DFT results

Q: What does SevenNet-l3i5 (machine-learned potential) give for intermetallic MoPtAl (space group Cmmm) (remark: doubtful: it relaxed to a cell whose proportions differ from the given one's by over 8%)?
A: The lowest Γ-point phonon frequency excluding acoustic modes (imaginary reported as negative) is 34.81 cm⁻¹.

Q: What does MACE-MPA-0 (machine-learned potential) give for intermetallic AgNi<sub>3</sub>Cu<sub>3</sub>Al (space group R3m)?
A: The lowest Γ-point phonon frequency excluding acoustic modes (imaginary reported as negative) is 80.86 cm⁻¹.

Q: What does MACE-MPA-0 (machine-learned potential) give for intermetallic MgFeIrSn (space group F-43m)?
A: The lowest Γ-point phonon frequency excluding acoustic modes (imaginary reported as negative) is 117.4 cm⁻¹.

Q: What does DFT-PBEsol give for Na2FeH4 (space group I4/mmm)?
A: The lowest Γ-point phonon frequency excluding acoustic modes (imaginary reported as negative) is 172.8 cm⁻¹.

Q: What does SevenNet-0 (machine-learned potential) give for a freestanding sheet of FIPb (+1% uniaxial strain in its plane, at right angles to a shortest lattice vector)?
A: The lowest Γ-point phonon frequency excluding acoustic modes (imaginary reported as negative) is 31.72 cm⁻¹.

Task: estimate the MACE-MPA-0 (machine-learned potential) result for rock-salt scandium nitride (+1% biaxial strain in the (001) plane, other dimensions held).
Answer: lowest Γ-point phonon frequency excluding acoustic modes (imaginary reported as negative) 261.4 cm⁻¹

Task: estimate the PET-OMat-S (machine-learned potential) result for the rubidium tin chloride Rb<sub>2</sub>SnCl<sub>4</sub> (space group C2/m) (remark: doubtful: it relaxed to a cell whose proportions differ from the given one's by over 8%).
Answer: lowest Γ-point phonon frequency excluding acoustic modes (imaginary reported as negative) -25.38 cm⁻¹

Task: estimate the DFT-r2SCAN result for the lithium bismuth tantalum oxide LiBi<sub>4</sub>Ta<sub>3</sub>O<sub>14</sub> (space group C2/c).
Answer: lowest Γ-point phonon frequency excluding acoustic modes (imaginary reported as negative) 46.14 cm⁻¹, relative permittivity ε<sub>r</sub> (electronic contribution, averaged over directions) 5.487 and directionally averaged long-wavelength refractive index 2.342

Q: What does DFT-PBEsol give for intermetallic AgCu<sub>5</sub> (space group P-62m)?
A: The lowest Γ-point phonon frequency excluding acoustic modes (imaginary reported as negative) is 102.7 cm⁻¹.

Q: What does PET-OMat-S (machine-learned potential) give for HfTa2CrC3 (space group R3m)?
A: The lowest Γ-point phonon frequency excluding acoustic modes (imaginary reported as negative) is 90.65 cm⁻¹.

Q: What does GAM give for the magnesium tantalum boride MgTa<sub>2</sub>B<sub>6</sub> (space group P6/mmm)?
A: The lowest Γ-point phonon frequency excluding acoustic modes (imaginary reported as negative) is 217.7 cm⁻¹.

Q: What does PET-OMat-S (machine-learned potential) give for intermetallic CuNi<sub>2</sub>Sn (space group P4/mmm)?
A: The lowest Γ-point phonon frequency excluding acoustic modes (imaginary reported as negative) is 128.3 cm⁻¹.

Task: estimate the rigid-ion Morse (force field) result for the strontium calcium oxide Sr<sub>5</sub>CaO<sub>6</sub> (space group C2/m).
Answer: lowest Γ-point phonon frequency excluding acoustic modes (imaginary reported as negative) 118.1 cm⁻¹

Task: estimate the PET-MAD-S 1.6 (machine-learned potential) result for Cd<sub>3</sub>S<sub>4</sub>Se<sub>2</sub>Sn<sub>3</sub> (space group C2/m).
Answer: lowest Γ-point phonon frequency excluding acoustic modes (imaginary reported as negative) 23.69 cm⁻¹

Q: What does PET-OMAD-S (machine-learned potential) give for As<sub>2</sub>Mg<sub>2</sub>PSbSi<sub>2</sub> (space group C2)?
A: The lowest Γ-point phonon frequency excluding acoustic modes (imaginary reported as negative) is 65.14 cm⁻¹.

Q: What does DFT-HSE06 give for the rhodium platinum silicide Rh<sub>4</sub>PtSi<sub>2</sub> (space group R-3m)?
A: The lowest Γ-point phonon frequency excluding acoustic modes (imaginary reported as negative) is 125.4 cm⁻¹.

Task: estimate the SevenNet-0 (machine-learned potential) result for the cesium scandium magnesium fluoride CsScMgF<sub>6</sub> (space group P312).
Answer: lowest Γ-point phonon frequency excluding acoustic modes (imaginary reported as negative) 54.65 cm⁻¹

Q: What does DFT-PBEsol give for MgIrNiIn (space group F-43m)?
A: The lowest Γ-point phonon frequency excluding acoustic modes (imaginary reported as negative) is 132.6 cm⁻¹.

Q: What does GFN1-xTB (tight binding) give for Al<sub>2</sub>BGa<sub>2</sub>P<sub>5</sub> (space group R3m)?
A: The lowest Γ-point phonon frequency excluding acoustic modes (imaginary reported as negative) is 52.97 cm⁻¹.

Task: estimate the PET-MAD-S 1.6 (machine-learned potential) result for C<sub>3</sub>Hf<sub>3</sub>MoN (space group Amm2).
Answer: lowest Γ-point phonon frequency excluding acoustic modes (imaginary reported as negative) 94.68 cm⁻¹

Q: What does DFT-PBEsol give for Lu2ScAlO6 (space group C2/m) (-3% uniaxial strain along [010])?
A: The lowest Γ-point phonon frequency excluding acoustic modes (imaginary reported as negative) is -65.15 cm⁻¹, the relative permittivity ε<sub>r</sub> (electronic contribution, averaged over directions) is 4.544 and the directionally averaged long-wavelength refractive index is 2.132.

Task: estimate the MACE-MPA-0+D3(BJ) (machine-learned potential) result for ordered In<sub>0.25</sub>Al<sub>0.75</sub>Se (space group P6<sub>3</sub>mc).
Answer: lowest Γ-point phonon frequency excluding acoustic modes (imaginary reported as negative) 14.47 cm⁻¹

Q: What does PET-OMat-S+D3(BJ) (machine-learned potential) give for C<sub>8</sub>H<sub>8</sub>Br<sub>4</sub> (space group P2<sub>1</sub>/c)?
A: The lowest Γ-point phonon frequency excluding acoustic modes (imaginary reported as negative) is 24.50 cm⁻¹.

Task: estimate the WC result for cesium hexabromotantalate(V) (space group R-3).
Answer: lowest Γ-point phonon frequency excluding acoustic modes (imaginary reported as negative) 27.75 cm⁻¹